First-principles data

| Crystal | Case | Theory | Remark | Energy of the final state relative to the neutral dangling bond alone and HCl in the gas [eV] |
|---|---|---|---|---|
| a Si dangling bond (backed by two Si and one O) near the interface of HfSiO4 on Si(001) | 0.7 Å into the Si from interface 1, the upper (001) face of Si against HfSiO4, total charge 0, reaction: among the atoms of Si• + HCl, a step that breaks O-Hf and O-H and forms Si-H and Si-Cl | LC-ωPBE | one path at one site in one model; not checked against measurements | 0.06 |